compound, system, theory, remark, "distance from the Ar atom to its nearest neighbour, Hf (charge +2) [Å]"
zircon-type hafnium silicate, point defect Ar_{i}, r²SCAN, the guest may have taken a host atom's site, 2.49